DFT results

With r2SCAN meta-GGA, we obtain for Fe on Si's site in 4H-SiC in P63mc (4H polytype, hexagonal (h) Si site, charge +2, 2 unpaired electrons) a smallest eigenvalue of the on-site force-constant matrix of Fe of 21.8 eV/Å², a middle eigenvalue of the on-site force-constant matrix of Fe of 21.9 eV/Å² and a Fe self-force constant along the stiffest principal axis of 21.9 eV/Å².